DFT results

1. In4SbPAs2 (Pm, No. 6): HSEsol (remark: doubtful: it includes the strain energy of another functional's geometry) energy of mixing from In2PAs and In2SbAs in the R3m structure 16.36 meV/atom